Computed values

DFT-r2SCAN predicts that CrAl₃ [C2/m] has a n(Cr 3d) per atom summed over filled states of 5.3, a centroid of the occupied Cr 3d PDOS (E_F = 0) of -1.81 eV, a n(Al 3p) per atom summed over filled states of 2.2 and a centroid of the occupied Al 3p PDOS (E_F = 0) of -4.07 eV.

r2SCAN+U predicts that CrZrVO₆ [P4₂nm] has a n(O 2p) per atom summed over filled states of 4.9 and a mean energy of the filled oxygen 2p states measured from the valence band edge of -3.39 eV.

r2SCAN+rVV10 gives C₁₅H₁₀ClFO₂S [P1̄] a n(S 3p) per atom summed over filled states of 2.8, a mean energy of the filled sulfur 3p states measured from the valence band edge of -5.33 eV, a n(Cl 3p) per atom summed over filled states of 5.0, a mean energy of the filled chlorine 3p states measured from the valence band edge of -3.48 eV, a n(F 2p) per atom summed over filled states of 5.3 and a mean energy of the filled fluorine 2p states measured from the valence band edge of -6.13 eV.

DFT-r2SCAN gives Nb₂RhTe₄ [C2/m] a n(Rh 4d) per atom summed over filled states of 8.4, a centroid of the occupied Rh 4d PDOS (E_F = 0) of -2.64 eV, a n(Nb 4d) per atom summed over filled states of 4.4, a centroid of the occupied Nb 4d PDOS (E_F = 0) of -2.35 eV, a n(Te 5s) per atom summed over filled states of 1.7 and a centroid of the occupied Te 5s PDOS (E_F = 0) of -11.99 eV.

DFT-r2SCAN predicts that Y₃ZnGa₃Sn₂ [P6̄2m] has a n(Y 4d) per atom summed over filled states of 2.2, a centroid of the occupied Y 4d PDOS (E_F = 0) of -2.47 eV, a n(Zn 3d) per atom summed over filled states of 9.9, a centroid of the occupied Zn 3d PDOS (E_F = 0) of -8.06 eV, a n(Ga 4s) per atom summed over filled states of 1.2 and a centroid of the occupied Ga 4s PDOS (E_F = 0) of -6.47 eV.

DFT-r2SCAN gives Na₂Lu(CO₃)₂F [C2/c] a n(O 2p) per atom summed over filled states of 4.8, a mean energy of the filled oxygen 2p states measured from the valence band edge of -3.04 eV, a n(F 2p) per atom summed over filled states of 5.6 and a mean energy of the filled fluorine 2p states measured from the valence band edge of -3.75 eV.

DFT-r2SCAN gives V2Te2O9 [Fdd2] a n(O 2p) per atom summed over filled states of 4.8 and a mean energy of the filled oxygen 2p states measured from the valence band edge of -2.47 eV.

r2SCAN+rVV10 gives TlPaI6 [C2/m] a n(I 5p) per atom summed over filled states of 5.1 and a mean energy of the filled iodine 5p states measured from the valence band edge of -1.42 eV.

DFT-r2SCAN predicts that Ca₄MnTa₃N₈ [R3̄m] has a n(Mn 3d) per atom summed over filled states of 5.2, a centroid of the occupied Mn 3d PDOS (E_F = 0) of -3.09 eV, a n(Ta 5d) per atom summed over filled states of 2.8, a centroid of the occupied Ta 5d PDOS (E_F = 0) of -4.91 eV, a n(N 2p) per atom summed over filled states of 4.4 and a centroid of the occupied N 2p PDOS (E_F = 0) of -4.20 eV.

DFT-r2SCAN gives Rb₂Nb₃O₅Cl₇ [C2/c] a n(Cl 3p) per atom summed over filled states of 5.5 and a mean energy of the filled chlorine 3p states measured from the valence band edge of -1.14 eV.

r2SCAN+U gives YCrIrO₆ [P3̄1c] a n(Y 4d) per atom summed over filled states of 1.0, a mean energy of the filled yttrium 4d states measured from the valence band edge of -3.97 eV, a n(Cr 3d) per atom summed over filled states of 4.0, a mean energy of the filled chromium 3d states measured from the valence band edge of -2.47 eV, a n(Ir 5d) per atom summed over filled states of 6.1 and a mean energy of the filled iridium 5d states measured from the valence band edge of -4.90 eV.

r2SCAN+rVV10 predicts that C₁₉H₁₅N₂P [P1̄] has a n(C 2p) per atom summed over filled states of 2.9, a mean energy of the filled carbon 2p states measured from the valence band edge of -4.96 eV, a n(H 1s) per atom summed over filled states of 0.7, a mean energy of the filled hydrogen 1s states measured from the valence band edge of -6.11 eV, a n(P 3p) per atom summed over filled states of 2.6 and a mean energy of the filled phosphorus 3p states measured from the valence band edge of -3.16 eV.

r2SCAN+rVV10 gives C₂₀H₁₅BrN₂OS [P1̄] a n(N 2p) per atom summed over filled states of 3.5, a mean energy of the filled nitrogen 2p states measured from the valence band edge of -6.20 eV, a n(S 3p) per atom summed over filled states of 4.3, a mean energy of the filled sulfur 3p states measured from the valence band edge of -1.31 eV, a n(Br 4p) per atom summed over filled states of 5.0 and a mean energy of the filled bromine 4p states measured from the valence band edge of -2.52 eV.

DFT-r2SCAN predicts that Ca4InGe3 [Pmm2] has a n(In 5s) per atom summed over filled states of 1.4, a centroid of the occupied In 5s PDOS (E_F = 0) of -5.52 eV, a n(In 5p) per atom summed over filled states of 2.9, a centroid of the occupied In 5p PDOS (E_F = 0) of -1.90 eV, a n(Ge 4s) per atom summed over filled states of 1.6 and a centroid of the occupied Ge 4s PDOS (E_F = 0) of -8.40 eV.

DFT-r2SCAN gives ScMgPdPt [F4̄3m] a n(Sc 3d) per atom summed over filled states of 1.8, a centroid of the occupied Sc 3d PDOS (E_F = 0) of -2.89 eV, a n(Pd 4d) per atom summed over filled states of 9.4, a centroid of the occupied Pd 4d PDOS (E_F = 0) of -3.44 eV, a n(Pt 5d) per atom summed over filled states of 9.2 and a centroid of the occupied Pt 5d PDOS (E_F = 0) of -3.67 eV.

DFT-r2SCAN gives LaGdOs₂P₂O₂ [P4mm] a n(La 5d) per atom summed over filled states of 1.4, a centroid of the occupied La 5d PDOS (E_F = 0) of -4.20 eV, a n(La 4f) per atom summed over filled states of 0.2, a centroid of the occupied La 4f PDOS (E_F = 0) of -3.22 eV, a n(Gd 5d) per atom summed over filled states of 1.4 and a centroid of the occupied Gd 5d PDOS (E_F = 0) of -4.25 eV.

DFT-r2SCAN predicts that Y₃AuZn₈ [R3m] has a n(Y 4d) per atom summed over filled states of 2.8, a centroid of the occupied Y 4d PDOS (E_F = 0) of -2.16 eV, a n(Au 5d) per atom summed over filled states of 9.7, a centroid of the occupied Au 5d PDOS (E_F = 0) of -4.80 eV, a n(Zn 3d) per atom summed over filled states of 10 and a centroid of the occupied Zn 3d PDOS (E_F = 0) of -7.58 eV.

DFT-r2SCAN predicts that Zr₃Ir₂PdZnAl₂ [Amm2] has a n(Zr 4d) per atom summed over filled states of 3.1, a centroid of the occupied Zr 4d PDOS (E_F = 0) of -2.60 eV, a n(Ir 5d) per atom summed over filled states of 8.0, a centroid of the occupied Ir 5d PDOS (E_F = 0) of -3.16 eV, a n(Pd 4d) per atom summed over filled states of 9.3 and a centroid of the occupied Pd 4d PDOS (E_F = 0) of -3.96 eV.

r2SCAN+rVV10 gives RbLaBeSe3 [Cmcm] a n(Rb 4p) per atom summed over filled states of 6.0, a mean energy of the filled rubidium 4p states measured from the valence band edge of -10.10 eV, a n(La 5d) per atom summed over filled states of 1.7, a n(La 4f) per atom summed over filled states of 0.2, a mean energy of the filled lanthanum 4f states measured from the valence band edge of -0.77 eV and a n(Se 4p) per atom summed over filled states of 4.7.

DFT-r2SCAN predicts that Ra₂BiIrO₆ [Fm3̄m] has a n(O 2p) per atom summed over filled states of 5.1 and a centroid of the occupied O 2p PDOS (E_F = 0) of -3.60 eV.

r2SCAN+rVV10 gives C₂₀H₂₀F₄N₈O₁₀ [P1̄] a n(C 2p) per atom summed over filled states of 2.2, a mean energy of the filled carbon 2p states measured from the valence band edge of -5.79 eV, a n(H 1s) per atom summed over filled states of 0.6, a mean energy of the filled hydrogen 1s states measured from the valence band edge of -6.21 eV, a n(O 2p) per atom summed over filled states of 4.6 and a mean energy of the filled oxygen 2p states measured from the valence band edge of -3.38 eV.

r2SCAN+rVV10 predicts that HgI₂Br₈ [C2/m] has a n(Hg 5d) per atom summed over filled states of 9.9, a mean energy of the filled mercury 5d states measured from the valence band edge of -6.03 eV, a n(I 5p) per atom summed over filled states of 4.6, a mean energy of the filled iodine 5p states measured from the valence band edge of -2.43 eV, a n(Br 4p) per atom summed over filled states of 5.2 and a mean energy of the filled bromine 4p states measured from the valence band edge of -2.09 eV.

r2SCAN+U predicts that AlW₃O₈ [P1̄] has a n(Al 3p) per atom summed over filled states of 0.6, a mean energy of the filled aluminum 3p states measured from the valence band edge of -5.96 eV, a n(W 5d) per atom summed over filled states of 3.5, a mean energy of the filled tungsten 5d states measured from the valence band edge of -4.25 eV, a n(O 2p) per atom summed over filled states of 5.0 and a mean energy of the filled oxygen 2p states measured from the valence band edge of -4.69 eV.

DFT-r2SCAN gives Ba₃Pt₂ScO₉ [P3̄m1] a n(Ba 5p) per atom summed over filled states of 5.9, a centroid of the occupied Ba 5p PDOS (E_F = 0) of -10.94 eV, a n(Pt 5d) per atom summed over filled states of 7.5, a centroid of the occupied Pt 5d PDOS (E_F = 0) of -4.44 eV, a n(Sc 3d) per atom summed over filled states of 1.3 and a centroid of the occupied Sc 3d PDOS (E_F = 0) of -3.47 eV.

DFT-r2SCAN predicts that TaMn₅Al₄ [P4/mmm] has a n(Ta 5d) per atom summed over filled states of 4.2, a centroid of the occupied Ta 5d PDOS (E_F = 0) of -2.22 eV, a n(Mn 3d) per atom summed over filled states of 5.8, a centroid of the occupied Mn 3d PDOS (E_F = 0) of -2.54 eV, a n(Al 3p) per atom summed over filled states of 2.5 and a centroid of the occupied Al 3p PDOS (E_F = 0) of -3.69 eV.

DFT-r2SCAN predicts that Pd₂Au₅Ga [Pbam] has a n(Ga 4p) per atom summed over filled states of 2.2 and a centroid of the occupied Ga 4p PDOS (E_F = 0) of -4.31 eV.

DFT-r2SCAN predicts that Mg₂MoIr₅B₂ [P4/mbm] has a n(Mo 4d) per atom summed over filled states of 5.1, a centroid of the occupied Mo 4d PDOS (E_F = 0) of -3.48 eV, a n(Ir 5d) per atom summed over filled states of 8.0, a centroid of the occupied Ir 5d PDOS (E_F = 0) of -3.68 eV, a n(B 2p) per atom summed over filled states of 2.7 and a centroid of the occupied B 2p PDOS (E_F = 0) of -5.63 eV.

r2SCAN+U predicts that Ba2CoTaO6 [Immm] has a n(O 2p) per atom summed over filled states of 5.1 and a mean energy of the filled oxygen 2p states measured from the valence band edge of -1.93 eV.

DFT-r2SCAN gives Sr₂Au₄ZnGa₃ [P4̄m2] a n(Ga 4p) per atom summed over filled states of 2.7 and a centroid of the occupied Ga 4p PDOS (E_F = 0) of -2.92 eV.

r2SCAN+rVV10 predicts that C8H13N3O5 [P21] has a n(C 2p) per atom summed over filled states of 2.5, a mean energy of the filled carbon 2p states measured from the valence band edge of -5.55 eV, a n(H 1s) per atom summed over filled states of 0.6, a mean energy of the filled hydrogen 1s states measured from the valence band edge of -5.56 eV, a n(O 2p) per atom summed over filled states of 4.7 and a mean energy of the filled oxygen 2p states measured from the valence band edge of -3.54 eV.

DFT-r2SCAN gives TaNiGe [P4/nmm] a n(Ta 5d) per atom summed over filled states of 4.1, a centroid of the occupied Ta 5d PDOS (E_F = 0) of -2.76 eV, a n(Ni 3d) per atom summed over filled states of 8.8, a centroid of the occupied Ni 3d PDOS (E_F = 0) of -2.52 eV, a n(Ge 4s) per atom summed over filled states of 1.3 and a centroid of the occupied Ge 4s PDOS (E_F = 0) of -10.27 eV.

DFT-r2SCAN predicts that tetragonal inverse spinel Zn₂GeO₄ has a n(Zn 3d) per atom summed over filled states of 9.9, a mean energy of the filled zinc 3d states measured from the valence band edge of -4.34 eV, a n(Ge 4s) per atom summed over filled states of 0.6, a mean energy of the filled germanium 4s states measured from the valence band edge of -7.94 eV, a n(Ge 4p) per atom summed over filled states of 0.9 and a mean energy of the filled germanium 4p states measured from the valence band edge of -5.03 eV.